Calculated properties

| Formula | Space group | System | Method | Calculated energy gap [eV] |
|---|---|---|---|---|
| GeSi2N4 | P21/m | (010) surface, 4.4 Å film | HSE03 | 1.53 |
| SnPtS₂Se₂ | C2/m | 2D form, 3 ML | HSE06@PBE | 1.02 |
| Y₂Sc₂In₂GaN₇ | Imm2 | - | HSEsol | 2.25 |
| Al₃As₂Bi | I4̄m2 | (100) facet, 8.3 Å thick layer | RPBE | 0.45 |